First-principles data

With transition-state theory on r2SCAN+rVV10, we obtain for the reaction Ru(EtCp)2 → C14H17Ru* + H* (by C-H scission, on the surface's metal atoms; Ru(EtCp)2 = bis(ethylcyclopentadienyl)ruthenium) at a full inhibitor layer of benzotriazole (bound by benzotriazole → C6H4N3* + ½ H2; 5.0 per nm²), less one molecule per cell, on pristine (100) surface of TiN (1.78 nm² cell, gas at 10 Pa) (remark: not checked against measurements; from a constrained structure, not a true saddle; with estimated vibrations) a Arrhenius activation energy of the reaction from the adsorbed state (250 °C) of 3.50 eV, a log10 of the prefactor of the reaction from the adsorbed state in s⁻¹ (250 °C) of 13.5, a log10 of the rate constant of the reaction from the adsorbed state in s⁻¹ (250 °C) of -20.2 and a log10 of the reaction probability per collision (250 °C) of -33.0.
With transition-state theory on rev-vdW-DF2//r2SCAN+rVV10, we obtain for the reaction O-H* + RuCpEt(CO)2 → O-RuEt(CO)2* + CpH (RuCpEt(CO)2 = dicarbonyl(cyclopentadienyl)(ethyl)ruthenium) on hydroxylated m-ZrO$_2$($\bar{1}$11) slab carrying 4.5 bridging OH per nm² (1.33 nm² cell, gas at 10 Pa) (remark: this method missed its lab check on sticking probabilities) a Arrhenius activation energy of the reaction from the adsorbed state (250 °C) of 1.11 eV, a log10 of the rate constant of the reaction from the adsorbed state in s⁻¹ (250 °C) of 2.8, a log10 of the reverse rate constant in s⁻¹ (250 °C) of 12.4 and a log10 of the reaction probability per collision (250 °C) of -11.7.
Calculations on the reaction [C4H9O3P]* + Ru(tmm)(CO)3 → [C4H9O3P]Ru(tmm)(CO)2* + CO (Ru(tmm)(CO)3 = tricarbonyl(trimethylenemethane)ruthenium) at a full inhibitor layer of butylphosphonic acid (bound by BuPO3H2 → PC4H10O3* + H*; 3.8 per nm²) on bare C54 TiSi$_2$(001) surface (1.57 nm² cell, gas at 10 Pa) with transition-state theory on rev-vdW-DF2//r2SCAN+rVV10 (remark: not checked against measurements; the slab has a lower form; with estimated vibrations) yield a Arrhenius activation energy of the reaction from the adsorbed state (250 °C) of 2.18 eV, a log10 of the rate constant of the reaction from the adsorbed state in s⁻¹ (250 °C) of -9.6, a log10 of the reverse rate constant in s⁻¹ (250 °C) of 11.0 and a log10 of the reaction probability per collision (250 °C) of -22.3.
With transition-state theory on rev-vdW-DF2//r2SCAN+rVV10, we obtain for the reaction AlMe3 → AlMe2* + Me* (AlMe3 = trimethylaluminium) at a full inhibitor layer of butanethiol (bound by BuSH → C4H9* + S* + ½ H2; 2.7 per nm²) on bare W(110) surface (1.48 nm² cell, gas at 10 Pa) (remark: not checked against measurements; from a constrained structure, not a true saddle; the inhibitors move aside, over an unknown barrier; the top may be a constrained point on the way into the layer; with estimated vibrations) a Arrhenius activation energy of the reaction from the adsorbed state (250 °C) of 1.16 eV, a log10 of the rate constant of the reaction from the adsorbed state in s⁻¹ (250 °C) of 4.3, a log10 of the reverse rate constant in s⁻¹ (250 °C) of 4.6 and a log10 of the forward rate per site in s⁻¹, ignoring the reverse reaction (250 °C) of -2.4.
With transition-state theory on HSE06-D3(BJ)//r2SCAN+rVV10, we obtain for the reaction Ru(chd)(CO)3 → Ru(chd)(CO)2* + CO (Ru(chd)(CO)3 = tricarbonyl(1,3-cyclohexadiene)ruthenium) on amorphous HfO2 with 6.7 OH per nm² (1.19 nm² cell, gas at 10 Pa) (remark: r2SCAN+rVV10 missed its lab check on sticking probabilities; one patch of a glass that a learned potential made) a Arrhenius activation energy of the reaction from the adsorbed state (250 °C) of 1.62 eV, a log10 of the rate constant of the reaction from the adsorbed state in s⁻¹ (250 °C) of -2.8, a log10 of the reverse rate constant in s⁻¹ (250 °C) of 10.0 and a log10 of the reaction probability per collision (250 °C) of -9.7.
Calculations on the reaction O-H* + MoO2Cl2 → O-MoO2Cl* + HCl at a full inhibitor layer of pinacolborane (bound by HBpin + H* → BC6H12O2* + H2; 2.8 per nm²) on non-crystalline SiO$_2$ with 4.1 surface OH groups per square nanometer (1.45 nm² cell, gas at 10 Pa) with transition-state theory on ωB97M-V//r2SCAN+rVV10 (remark: not checked against measurements; one patch of a glass that a learned potential made; the reference layer relaxed to a lower form; the slab has a lower form; with estimated vibrations) yield a Arrhenius activation energy of the reaction from the adsorbed state (400 °C) of 1.56 eV, a log10 of the rate constant of the reaction from the adsorbed state in s⁻¹ (400 °C) of 0.7, a log10 of the reverse rate constant in s⁻¹ (400 °C) of 11.4 and a log10 of the reaction probability per collision (400 °C) of -13.0.
With transition-state theory on r2SCAN+rVV10, we obtain for the reaction Mo(MeCp)(CO)2(NO) → Mo(MeCp)(CO)(NO)* + CO (Mo(MeCp)(CO)2(NO) = dicarbonyl(methylcyclopentadienyl)(nitrosyl)molybdenum) on amorphous Al2O3 with 7.2 OH per nm² (1.11 nm² cell, gas at 10 Pa) (remark: this method missed its lab check on sticking probabilities; one patch of a glass that a learned potential made; the slab has a lower form) a Arrhenius activation energy of the reaction from the adsorbed state (250 °C) of 1.18 eV, a log10 of the prefactor of the reaction from the adsorbed state in s⁻¹ (250 °C) of 11.9, a log10 of the rate constant of the reaction from the adsorbed state in s⁻¹ (250 °C) of 0.5, a log10 of the reverse rate constant in s⁻¹ (250 °C) of 7.2 and a log10 of the reaction probability per collision (250 °C) of -8.4.
Calculations on the reaction H2 → H* + H* on bare Cu(100) surface (1.01 nm² cell, gas at 10 Pa) with transition-state theory on optB88-vdW//r2SCAN+rVV10 (remark: r2SCAN+rVV10 missed its lab check on barriers) yield a Arrhenius activation energy of the reaction from the adsorbed state (250 °C) of 0.35 eV, a log10 of the rate constant of the reaction from the adsorbed state in s⁻¹ (250 °C) of 8.7, a log10 of the reverse rate constant in s⁻¹ (250 °C) of 5.6 and a log10 of the reaction probability per collision (250 °C) of -6.9.
Calculations on the reaction C5H7O2* + H2 → Hacac + H* at a full inhibitor layer of acetylacetone (enol) (bound by Hacac + OH* → C5H7O2* + H2O; 2.8 per nm²) on Cu$_2$O(100) with 5.6×10¹⁴ cm⁻² bridging OH (copper native oxide model) (1.43 nm² cell, gas at 10 Pa) with transition-state theory on rev-vdW-DF2//r2SCAN+rVV10 (remark: r2SCAN+rVV10 missed its lab check on layers' densities and losses; a higher saddle may lie on the way) yield a Arrhenius activation energy of the reaction from the adsorbed state (250 °C) of 0.93 eV, a log10 of the rate constant of the reaction from the adsorbed state in s⁻¹ (250 °C) of 1.1, a log10 of the reverse rate constant in s⁻¹ (250 °C) of 3.8 and a log10 of the reaction probability per collision (250 °C) of -11.5.
With transition-state theory on r2SCAN+rVV10, we obtain for the reaction Hf(OtBu)4 → C16H35HfO4* + H* (by C-H scission; Hf(OtBu)4 = tetrakis(tert-butoxo)hafnium) on bare Mo(110) surface (1.54 nm² cell, gas at 10 Pa) (remark: this method missed its lab check on sticking probabilities; with estimated vibrations) a Arrhenius activation energy of the reaction from the adsorbed state (250 °C) of 0.82 eV, a log10 of the prefactor of the reaction from the adsorbed state in s⁻¹ (250 °C) of 13.6, a log10 of the rate constant of the reaction from the adsorbed state in s⁻¹ (250 °C) of 5.7, a log10 of the reverse rate constant in s⁻¹ (250 °C) of 0.9 and a log10 of the reaction probability per collision (250 °C) of 0.0.
Calculations on the reaction [C2H3O2]* + Mo(PhEt)2 → [C2H3O2]Mo(PhEt)* + PhEt (Mo(PhEt)2 = bis(ethylbenzene)molybdenum) at a full inhibitor layer of acetic acid (bound by AcOH + NH2* → C2H3O2* + NH3; 4.3 per nm²) on amorphous Si$_3$N$_4$ with surface densities of 4.3 NH$_2$ and 4.3 NH per nm² (1.16 nm² cell, gas at 10 Pa) with transition-state theory on rev-vdW-DF2//r2SCAN+rVV10 (remark: not checked against measurements; crowded by its periodic images; from a constrained structure, not a true saddle; its edge-sharing tetrahedra may be unusually reactive; one patch of a glass that a learned potential made; the slab has a lower form; the top may be a constrained point on the way into the layer; with estimated vibrations) yield a Arrhenius activation energy of the reaction from the adsorbed state (250 °C) of 2.39 eV and a log10 of the rate constant of the reaction from the adsorbed state in s⁻¹ (250 °C) of -11.5.
With transition-state theory on rev-vdW-DF2//r2SCAN+rVV10, we obtain for the reaction MoCl5 → MoCl4* + Cl* at a full inhibitor layer of 3-hexyne (bound by hexyne → C6H9* + ½ H2; 3.2 per nm²) on bare Ru(0001) (1.57 nm² cell, gas at 10 Pa) (remark: not checked against measurements; an unconfirmed saddle; each molecule is taken to wait as the bound ion; the adsorbed precursor is ionized, so this holds only at about one per cell; with estimated vibrations) a Arrhenius activation energy of the reaction from the adsorbed state (400 °C) of 0.73 eV, a log10 of the rate constant of the reaction from the adsorbed state in s⁻¹ (400 °C) of 6.0 and a log10 of the forward rate per site in s⁻¹, ignoring the reverse reaction (400 °C) of 1.7.
With transition-state theory on optB88-vdW//r2SCAN+rVV10, we obtain for the reaction Hf(NMe2)4 → C8H23HfN4* + H* (by C-H scission; Hf(NMe2)4 = tetrakis(dimethylamido)hafnium) on bare CoSi2(111), ending in a Si-Co-Si trilayer (1.10 nm² cell, gas at 10 Pa) (remark: r2SCAN+rVV10 missed its lab check on sticking probabilities; with estimated vibrations) a Arrhenius activation energy of the reaction from the adsorbed state (250 °C) of 1.22 eV, a log10 of the rate constant of the reaction from the adsorbed state in s⁻¹ (250 °C) of 1.4, a log10 of the reverse rate constant in s⁻¹ (250 °C) of 9.6 and a log10 of the reaction probability per collision (250 °C) of 0.0.
Calculations on the reaction Ru(cymene)(chd) → Ru(cymene)* + chd (Ru(cymene)(chd) = (1,3-cyclohexadiene)(p-cymene)ruthenium) on AlN(0001), with NH2 on three in four of the top Al atoms and NH3 on the rest (1.00 nm² cell, gas at 10 Pa) with transition-state theory on r2SCAN+rVV10 (remark: this method missed its lab check on sticking probabilities; a lower path may exist; an upper limit; crowded by its periodic images; from a constrained structure, not a true saddle; the polar slab has an unscreened field; with estimated vibrations) yield a Arrhenius activation energy of the reaction from the adsorbed state (250 °C) of 2.92 eV, a log10 of the prefactor of the reaction from the adsorbed state in s⁻¹ (250 °C) of 11.9 and a log10 of the rate constant of the reaction from the adsorbed state in s⁻¹ (250 °C) of -16.3.
Calculations on the reaction Ru(tmm)(CO)3 → C7H5O3Ru* + H* (by C-H scission; Ru(tmm)(CO)3 = tricarbonyl(trimethylenemethane)ruthenium) at a full inhibitor layer of (dimethylamino)trimethylsilane (bound by SiMe3(NMe2) → SiC5H14N* + ½ H2; 2.0 per nm²), less one molecule per cell, on bare Co(0001) surface (1.47 nm² cell, gas at 10 Pa) with transition-state theory on r2SCAN+rVV10 (remark: not checked against measurements; an unconfirmed saddle; with estimated vibrations) yield a Arrhenius activation energy of the reaction from the adsorbed state (250 °C) of 0.70 eV, a log10 of the prefactor of the reaction from the adsorbed state in s⁻¹ (250 °C) of 12.8, a log10 of the rate constant of the reaction from the adsorbed state in s⁻¹ (250 °C) of 6.1 and a log10 of the reaction probability per collision (250 °C) of 0.0.
Calculations on the reaction Ru(dmbd)(CO)3 → C9H9O3Ru* + H* (by C-H scission; Ru(dmbd)(CO)3 = tricarbonyl(2,3-dimethylbutadiene)ruthenium) on bare Pt(111) surface (1.07 nm² cell, gas at 10 Pa) with transition-state theory on r2SCAN+rVV10 (remark: this method missed its lab check on sticking probabilities; its electronic state is in doubt; the adsorbed molecule has a nearly broken bond; with estimated vibrations) yield a Arrhenius activation energy of the reaction from the adsorbed state (250 °C) of 0.48 eV, a log10 of the prefactor of the reaction from the adsorbed state in s⁻¹ (250 °C) of 12.9 and a log10 of the rate constant of the reaction from the adsorbed state in s⁻¹ (250 °C) of 8.3.
With transition-state theory on r2SCAN+rVV10, we obtain for the reaction MoCl5 → MoCl4* + Cl* on disordered RuO$_2$ layer on Ru(0001), with 3.8 OH per nm² (a model of ruthenium's native oxide) (1.57 nm² cell, gas at 10 Pa) (remark: this method missed its lab check on sticking probabilities; a lower path may exist; includes a change of the surface's moments; includes a rearrangement of the surface; one patch of a glass that a learned potential made; other bonds change too) a Arrhenius activation energy of the reaction from the adsorbed state (250 °C) of 0.43 eV, a log10 of the prefactor of the reaction from the adsorbed state in s⁻¹ (250 °C) of 12.3, a log10 of the rate constant of the reaction from the adsorbed state in s⁻¹ (250 °C) of 8.2 and a log10 of the forward rate per site in s⁻¹, ignoring the reverse reaction (250 °C) of 4.1.